Simulation summary

With r2SCAN, we obtain for Ag at the Σ3(111)[1-10] coherent twin boundary in fcc Rh (1.33 solute atoms/nm²) (remark: this method missed its lab check) a segregation energy from its most stable site in bulk Rh (negative if bound) (most stable site) of -0.09 eV.